Calculated properties

Formula & Space group & Theory & Result & measured \\
\hline
CuInMg₂S₄ & I-42m & PET-MAD-S 1.6 (machine-learned potential) & G_VRH 22.19 GPa; Hill-averaged Young's modulus 59.57 GPa; C11 78.21 GPa; C12 54.85 GPa; C13 55.14 GPa; C33 80.57 GPa & - \\
CoH₆La & R-3m & PBEsol & G_VRH 51.29 GPa; Hill-averaged Young's modulus 126.0 GPa; C11 165.1 GPa; C12 42.16 GPa; C13 42.14 GPa & - \\
Sn7S2Se2Te3 & R-3m & PBEsol & G_VRH 30.90 GPa; Hill-averaged Young's modulus 77.68 GPa; C11 93.58 GPa; C12 28.04 GPa; C13 40.74 GPa; C33 73.67 GPa & - \\
GaKS₄Si & I-4 & MACE-MPA-0 (machine-learned potential) & G_VRH 14.85 GPa; Hill-averaged Young's modulus 37.26 GPa; C11 54.19 GPa; C12 12.31 GPa; C13 16.34 GPa; C33 33.39 GPa & - \\
HfLu₄N₆Zr & C2/m & SevenNet-l3i5 (machine-learned potential) & G_VRH 123.2 GPa; Hill-averaged Young's modulus 310.4 GPa; highest zone-center phonon frequency of the computed cell 550.3 cm^-1; energy relative to the composition-weighted average of Lu₂HfN₃ and Lu₂ZrN₃ in their P-3m1 forms -1.204 meV per atom; Poisson's ratio (Voigt–Reuss–Hill average) 0.259; longitudinal wave speed cL in a polycrystal 5.768 km/s & - \\
BaAgGa3 & I4mm & PET-OMAD-S (machine-learned potential) & G_VRH 26.82 GPa; Hill-averaged Young's modulus 68.97 GPa; C11 89.89 GPa; C12 26.97 GPa; C13 40.98 GPa; C33 86.44 GPa & - \\
strontium hexafluorogermanate & Fm-3m & PBEsol & G_VRH 20.69 GPa; Hill-averaged Young's modulus 55.01 GPa; C11 140.4 GPa; C12 10.61 GPa; C44 7.16 GPa & - \\
AuIn₂LaO₆ & P-1 & MACE-MPA-0 (machine-learned potential) & G_VRH 46.69 GPa; Hill-averaged Young's modulus 123.5 GPa; Poisson's ratio (Voigt–Reuss–Hill average) 0.323; longitudinal wave speed cL in a polycrystal 4.827 km/s; S-wave velocity of the polycrystalline material 2.469 km/s; Debye temperature (elastic) 338.9 K & - \\
tristrontium aluminate & I4/mmm & rigid-ion Morse (force field) & G_VRH 35.81 GPa; Hill-averaged Young's modulus 97.71 GPa; C11 157.9 GPa; C12 154.1 GPa; C13 64.43 GPa; C33 202.2 GPa & - \\
Cd₃Hg₃S₂Se₄ & P3m1 & PBEsol & G_VRH 14.64 GPa; Hill-averaged Young's modulus 40.27 GPa; C11 74.30 GPa; C12 46.85 GPa; C13 39.10 GPa; C33 85.53 GPa & - \\
Cu₂InSe₄Tl & I-4 & PBEsol & G_VRH 20.63 GPa; Hill-averaged Young's modulus 55.42 GPa; highest zone-center phonon frequency of the computed cell 204.1 cm^-1; energy relative to the composition-weighted average of CuInSe₂ and CuTlSe₂ in their I-42d forms 0.775 meV per atom; Poisson's ratio (Voigt–Reuss–Hill average) 0.344; longitudinal wave speed cL in a polycrystal 3.671 km/s & - \\
magnesia & - & LDA & G_VRH 136.8 GPa; Hill-averaged Young's modulus 325.0 GPa; C11 328.2 GPa; C12 95.75 GPa; C44 152.6 GPa & shear modulus 130.2 GPa (periclase (rocksalt), 298 K, adiabatic), Young's modulus 320 GPa (cubic), C11 289.2 GPa (single crystal, 298 K), C12 93 GPa (cubic), C44 155 GPa (cubic, single crystal, 298 K) \\